Simulation summary

Formula, Symmetry, Case, Theory, Remark, CBM depth below vacuum [eV]
Ba₂As₂S₅, No. 29, "(210) facet, a half layer of As₂S₁₀ termination above AsS, from the bulk band edges", hybrid DFT (HSE06), -, 3.38
HgCN₂, No. 14, "(010) facet, CN₂ termination above Hg, from the bulk band edges", r2SCAN+rVV10, -, 4.50
Sr(OH)₂, No. 62, "(001) facet, OH termination above H, O and Sr, from the bulk band edges", hybrid DFT (HSE06), -, 1.15
Cs₃NpO₄(OH)₂·3H₂O, No. 15, "(111̄) facet, 2 H termination above O (out of CsO₂), H, 2 Cs, CsO (out of CsO₂), O, OH, O₃H, H, H and H, from the bulk band edges", hybrid DFT (HSE06), -, 1.67
MgZn₄S₅, No. 156, "(101̄0) facet, Mg₂Zn₃S₅ termination above Zn₅S₅, from the bulk band edges", hybrid DFT (HSE06), -, 3.07
luzonite Ga₃AlAs₄, -, "(110) facet, GaAlAs₂ termination above Ga₂As₂, from the bulk band edges", DFT (r2SCAN), -, 3.94
pyrite-type MgTe₂, -, "(210) facet, a half layer of Mg termination above Te, from the bulk band edges", hybrid DFT (HSE06), -, 3.81
LaYS₃, No. 11, "(101̄) facet, S (out of LaS) termination above S, Y, La (out of LaS) and S, from the bulk band edges", DFT (r2SCAN), -, 5.02
Pb₄ZrTi₃O₁₂, No. 107, "(310) facet, a half layer of O termination above Pb, from the bulk band edges", hybrid DFT (HSE06), -, 2.54
MgZn₃S₄, No. 121, "(110) facet, Zn₂S₂ termination above MgZnS₂, from the bulk band edges", hybrid DFT (HSE06), -, 3.45
Ag2NiGaF7, Imma, "(110) surface, ending in half a plane of F over F and F, from the bulk band edges", hybrid DFT (HSE06), -, 4.43
BaGa2O4, P6322, "(0001) surface, ending in BaO over Ga, from the bulk band edges", DFT (r2SCAN), -, 1.86
K₂S₂O₈, No. 2, "(100) facet, K termination above O, from the bulk band edges", DFT (r2SCAN), -, 2.33
Ca3Sn2O7, Cmc21, "(110) surface, ending in O (out of CaO) over Ca (out of CaO) and SnO2, from the bulk band edges", DFT (r2SCAN), -, 2.87
Ba₈Sb₄H₂O, No. 139, "(101) facet, Ba termination above Sb, Ba and H, from the bulk band edges", hybrid DFT (HSE06), -, 1.55
AgInSeS, No. 9, "(111̄) facet, S termination above In, from the bulk band edges", r2SCAN+rVV10, -, 5.29
KPrSiS₄, No. 4, "(104̄) facet, K (out of K₂Pr₂Si₂) termination above S, a half layer of K₂Pr₂Si₂, 2 S, S, S, S, 2 S, KPr₂Si₂ (out of K₂Pr₂Si₂) and 2 S, from the bulk band edges", hybrid DFT (HSE06), 4f levels left out, 1.11
La₂MgVO₆, No. 148, "(0001) facet, a half layer of Mg termination above LaO₃, from the bulk band edges", r2SCAN+U, -, 1.79
Sr₃Cr₂MoO₉, No. 164, "(011̄1) facet, Sr₃O₃ termination above Cr₂MoO₆, from the bulk band edges", hybrid DFT (HSE06), -, 1.64
clinopyroxene CaMgGe₂O₆, -, "(010) facet, 2 O termination above Ca, from the bulk band edges", DFT (r2SCAN), -, 3.61
CuWO4, P-1, "(100) surface, ending in O over O, CuW, O, O and O, from the bulk band edges", DFT (r2SCAN), -, 5.81
CuAlTeSe, No. 24, "(011) facet, Cu termination above Se, from the bulk band edges", hybrid DFT (HSE06), -, 3.75
Ba₇CaIr₂O₁₂, No. 155, "(101̄1) facet, O termination above 2 Ba, from the bulk band edges", DFT (r2SCAN), "The ionisation energy lies outside the usual range, so it may be wrong", 1.57
LiBiF₄, No. 88, "(001) facet, 2 F termination above LiBi, from the bulk band edges", DFT (r2SCAN), -, 2.99
La2CuScTe5, Cmc21, "(001) surface, ending in half a plane of La over Te, from the bulk band edges", hybrid DFT (HSE06), -, 3.54
Zn₂SnGeN₄, No. 82, "(101) facet, a half layer of Zn termination above N and Sn, from the bulk band edges", hybrid DFT (HSE06), -, 3.88
MgTeO₄, No. 13, "(111̄) facet, O termination above O and O, from the bulk band edges", DFT (r2SCAN), -, 5.50
Sr₃Ga₂O₆, No. 139, "(103) facet, 2 O termination above Ga and Sr, from the bulk band edges", DFT (r2SCAN), -, 3.10
La₂NiO₄, No. 64, "(001) facet, a half layer of O termination above O, from the bulk band edges", r2SCAN+U, -, 2.51
Si₂BAs, No. 122, "(101) facet, As termination above Si, from the bulk band edges", DFT (r2SCAN), -, 4.98
Bi₂SnTe₄, No. 166, "(101̄10) facet, Te termination above Bi, from the bulk band edges", hybrid DFT (HSE06), -, 4.00
AgInTeS, No. 9, "(010) facet, Ag termination above InTeS, from the bulk band edges", hybrid DFT (HSE06), -, 4.64